First-principles data

| Crystal | Symmetry | System | observed | Method | Result |
|---|---|---|---|---|---|
| Ta2O5 | Pmmn, #59 | +2% biaxial strain in the (100) plane | - | PBE | strain energy 10.48 meV per atom; ⟨σ∥⟩ (tension positive) 5.806 GPa |
| CaAuAs | P6_3/mmc, #194 | - | - | PBEsol | average volume per atom 21.8 Å³/atom |
| GaN | P6_3/mmc, #194 | - | GaN (wurtzite, P63mc): band gap 3.42 eV | PBE | calculated minimum direct band gap 1.319 eV |
| SbVS4 | P-6m2, #187 | - | - | rev-vdW-DF2 | electronic density of states near the Fermi level (within about 0.2 eV) 0.551 states/eV per atom; DOS spin polarization near EF -27.96 %; largest local magnetic moment (spin contribution) 0.737 μB |